DFT results

Fe$_{x}$Sc$_{1-x}$F$_{3}$ (x = 0.75) (R$\bar{3}$c), randomly mixed alloy; r2SCAN+U; mean abs. μ$_{spin}$ in Fe spheres: 4.09 μB
(Mg$_{x}$Mn$_{1-x}$)$_{2}$Si (x = 0.738) (Fm$\bar{3}$m), randomly mixed alloy; DFT-r2SCAN; mean abs. μ$_{spin}$ in Mn spheres: 4.06 μB
Al0.938Mo0.062P (F-43m), random alloy; DFT-r2SCAN; mean abs. μ$_{spin}$ in Mo spheres: 1.11 μB
Co$_{2}$Mn$_{0.25}$Hf$_{0.75}$Sn (Fm$\bar{3}$m), randomly mixed alloy; DFT-r2SCAN; mean abs. μ$_{spin}$ in Co spheres: 1.14 μB; mean abs. μ$_{spin}$ in Hf spheres: 0.16 μB; mean abs. μ$_{spin}$ in Mn spheres: 3.63 μB
Cr$_{3}$Ge$_{0.75}$Ir$_{0.25}$ (Pm$\bar{3}$n), randomly mixed alloy; DFT-r2SCAN; mean abs. μ$_{spin}$ in Cr spheres: 2.33 μB
Ca(V$_{x}$Al$_{1-x}$)$_{2}$O$_{4}$ (x = 0.375) (Pnma), randomly mixed alloy; r2SCAN+U; mean abs. μ$_{spin}$ in V spheres: 1.50 μB
MnAl$_{1-x}$Ga$_{x}$ (x = 0.25) (P4/mmm), randomly mixed alloy; DFT-r2SCAN; mean abs. μ$_{spin}$ in Mn spheres: 3.24 μB
(Co$_{x}$Ru$_{1-x}$)$_{2}$MnSn (x = 0.25) (Fm$\bar{3}$m), randomly mixed alloy; DFT-r2SCAN; mean abs. μ$_{spin}$ in Ru spheres: 0.11 μB; mean abs. μ$_{spin}$ in Co spheres: 1.42 μB; mean abs. μ$_{spin}$ in Mn spheres: 3.67 μB